We ran PBEsol ΔSCF on r²SCAN+rVV10 geometries on a surface O atom (bonded to H and Si, and to Ga of the adsorbate; donating an H bond to O; 0.2 Å below the adsorbate-free surface's top heavy atom) beside intact adsorbed GaMe3 on α-cristobalite SiO2(101) with 4.9 single silanols per nm² (coverage 0.61 per nm²) (remark: its lab check passed, but had no case like this) and found that its core-level O 1s binding energy (from the vacuum level of the adsorbate-free surface, calibrated to one measured line) is 538.69 eV and its core-level O 1s binding-energy shift (relative to the substrate's own line) is 0.75 eV.

We ran RPBE ΔSCF on r²SCAN+rVV10 geometries on an O atom (bonded to Mo, and to Ti of the surface) of intact adsorbed MoO2Cl2 on bare C54-phase TiSi2(001) (coverage 0.64 per nm²) (remark: its lab check passed, but had no case like this; the thin slab distorts; the surface is metastable, as it has a lower form; partly dissociated, with a bond stretched by over 18%; at best metastable, as a reacted form is lower) and found that its core-level O 1s binding energy (from the Fermi level, calibrated to one measured line) is 529.82 eV.

When a surface O atom (bonded to 3 Al, and to Ti of the adsorbate; level with the adsorbate-free surface's top heavy atom; one of 3 alike) beside reacted TiI4 (split into I3Ti (on Al and O) and I (on Al)) on clean α-Al2O3(0001) (coverage 0.73 per nm²) is calculated with PBEsol ΔSCF on r²SCAN+rVV10 geometries (remark: its lab check passed, but had no case like this; other products may be lower; less sure, as electrons probably drifted into a level that the hole pulls down), the core-level O 1s binding energy (from the vacuum level of the adsorbate-free surface, calibrated to one measured line) is 536.65 eV and the core-level O 1s binding-energy shift (relative to the substrate's own line) is 1.19 eV.

When an O atom (bonded to 1 Al at 1.84 Å and 2 Hf at 2.04 to 2.22 Å; bonded to the added Al; 2.0 Å into the monoclinic HfO2(010) from the electrode's outer plane) at Al on Ti's site (in the electrode's outer plane) in a stack of metal-insulator-metal stack of monoclinic (010) HfO2 with (001) TiN electrodes and an additional oxygen dose of 3.7 × 10¹⁴ atoms/cm² is calculated with PBEsol ΔSCF on r²SCAN geometries (remark: atoms' shifts narrowly missed their lab check; one small model of the interface; the oxide's binding energies are probably too high), the core-level O 1s binding energy (from the Fermi level, calibrated to one measured line) is 530.69 eV.

When a surface O atom (bonded to Zn, In and Ga; 2.3 Å below the adsorbate-free surface's top heavy atom) beside intact adsorbed SiMe3(NHSiMe3) on InGaZnO4 (amorphous, bare surface) (coverage 0.86 per nm²) is calculated with HSE06 ΔSCF on r²SCAN+rVV10 geometries (remark: its lab check passed, but had no case like this; one small patch, and a learned potential made the glass; a bond of the surface opens), the core-level O 1s binding energy (from the vacuum level of the adsorbate-free surface, calibrated to one measured line) is 536.32 eV and the core-level O 1s binding-energy shift (relative to the substrate's own line) is 0.27 eV.

When an O atom (bonded to 2 Al at 1.74 to 1.79 Å and 1 Ta at 2.09 Å; 1.9 Å into the amorphous Al2O3 from the electrode's outer plane) in a stack of TaN(001)/a-Al2O3/TaN(001) stack with 4.8 extra O atoms per nm² is calculated with PBEsol ΔSCF on r²SCAN geometries (remark: atoms' shifts narrowly missed their lab check; one small model of the interface; the stack has a lower, rebuilt form; the oxide's binding energies are probably too high), the core-level O 1s binding energy (from the Fermi level, calibrated to one measured line) is 531.70 eV.

When a surface O atom (bonded to 2 H and Zr; donating an H bond to O; 0.9 Å above the adsorbate-free surface's top heavy atom) beside reacted acetic acid (split into C2H3O2 (on Zr) and H (on O)) on (-111)-oriented monoclinic ZrO2 after surface hydroxylation (4.5 × 10¹⁴ OH/cm² in bridging sites) (coverage 0.75 per nm²) is calculated with r²SCAN ΔSCF on r²SCAN+rVV10 geometries (remark: its lab check passed, but had no case like this; other products may be lower), the core-level O 1s binding energy (from the vacuum level of the adsorbate-free surface, calibrated to one measured line) is 537.98 eV, the core-level O 1s binding-energy shift (relative to the substrate's own line) is 3.32 eV, the initial-state part of the O 1s shift (relative to the substrate's own line) is 1.40 eV and the final-state (screening) part of the O 1s shift (relative to the substrate's own line) is 1.92 eV.

We ran HSE06 ΔSCF on r²SCAN+rVV10 geometries on an O atom (in ClMoO2; bonded to Mo; accepting an H bond from O; one of 2 alike) of the adsorbed product of the step O-H* + MoO2Cl2 → O-MoO2Cl* + HCl on hydroxylated (111)-oriented MgO slab with 13.1 bridged OH groups per nm² (coverage 1.09 per nm²) (remark: its lab check passed, but had no case like this; the product may have lower forms; less sure, as electrons probably drifted into a level that the hole pulls down) and found that its core-level O 1s binding energy (from the vacuum level of the adsorbate-free surface, calibrated to one measured line) is 533.31 eV and its core-level O 1s binding-energy shift (relative to the substrate's own line) is 1.22 eV.